Q: What does LDA give for a neutral Li vacancy in LiIr2AgO6 (space group R3) (40-atom cell, from the pure elements) (remark: doubtful: it includes the strain energy of another functional's geometry)?
A: The formation energy E_f is 4.2 eV.

Q: What does HSE06 give for a Fe_{Pt} center in BaMgPt₂Al (space group #119) (1 out of 10)?
A: The DOS within ~0.4 eV of EF is 0.394 states/eV per atom, the spin polarisation near the Fermi level is 0.09 %, the net μ_spin per cell is 3.014 Bohr magnetons and the largest atomic spin magnetic moment is 3.081 Bohr magnetons.